First-principles data

Compound  Space group  Method  D(E) averaged from about 0.2 eV below to about 0.2 eV above E_F [states/eV per atom]  Mean carrier speed at the Fermi energy [10⁵ m/s]
TiNi2B  Fm-3m  DFT-LDA  0.707  2.574